{"formula": "Ba9Nb10O30", "sg": "P-1", "xc": "HSE06", "calculated band gap [eV]": 0.0}
{"formula": "Ba2 P3 Pd7 Zn1", "sg": "I-4m2, #119", "xc": "r2SCAN", "calculated band gap [eV]": 0.0}
{"formula": "wurtzite magnesium telluride", "sg": "P63mc, #186", "xc": "HSE06", "calculated band gap [eV]": 3.4, "measured": "band gap = 3.49 eV (β, wurtzite, direct)"}
{"formula": "Bi4 La2 O9", "sg": "P21/c, #14", "xc": "r2SCAN", "calculated band gap [eV]": 2.9}